Calculated properties

1. bulk BP (F-43m) in which Se substitutes for 3.12% of the P (N_Se = 1.3×10²¹ cm⁻³), periodic array of neutral dopants, at the undoped r2SCAN lattice, no spin-orbit coupling: HSE06 on r2SCAN geometries (remark: this method missed its lab check) Fermi level above the valence band edge 2.214 eV, optical effective mass of the electrons 0.428 m_e, unscreened plasma energy 2.08 eV
2. gas-phase ligand exchange Ni(acac)2 + Al(CH3)3 → Ni(acac)(CH3) + Al(acac)(CH3)2, acac: acetylacetonate: ωB97X-D3(BJ) (remark: a ground state's spin is unsure) reaction entropy at 298 K and 1 bar 1.7 J/(mol K), zero-point contribution to the reaction enthalpy 2.7 kJ/mol